DFT results

formula; case; theory; remark; result
α-cristobalite SiO2 (101) with silanol number αOH = 4.9 nm⁻² (single silanols); "O atom (in C6H13O3V; bonded to C and V) of the adsorbed product of the step O-VO(OiPr)2* + H → O-VO(OiPr)(OCMe2)* + H2 (earlier: VO(OiPr)3 binds at O-H and loses OiPr as iPrOH), coverage = 0.61/nm2"; PBEsol ΔSCF on r²SCAN+rVV10 geometries; "not checked against measurements; the product may have lower forms; less sure, as electrons probably drifted into a level that the hole pulls down"; core-level O 1s binding-energy shift (relative to O bonded to C and V in gaseous VO(OiPr)3) 1.12 eV
OH-covered monoclinic HfO2(-111) (2.3 terminal OH nm⁻², 2.3 bridging OH nm⁻²); "band of the bend of OH bonded to two Hf (the 2nd highest in wavenumber of 6 such; one mode per cell) at the reacting site after the step O-H* + TaCl5 → O-TaCl4* + HCl, 1.3 nm² per periodic cell"; DFT-PBEsol; "not checked against measurements; the product may have lower forms"; IIR per cell (E ⊥ surface) 1.6 km/mol